{"compound": "yttrium silver selenide Y2AgSe", "space_group": "Cmcm, no. 63", "method": "MS-PBEl", "density of electronic states g(E) within roughly 0.2 eV on either side of the Fermi level [states/eV per atom]": 0.531}
{"compound": "PdAu2Cu2Zn2 intermetallic", "space_group": "C2/m, no. 12", "system": "(001)-oriented surface, 18.8-Å-thick slab", "method": "vdW-DF3-opt2", "density of electronic states g(E) within roughly 0.2 eV on either side of the Fermi level [states/eV per atom]": 0.285}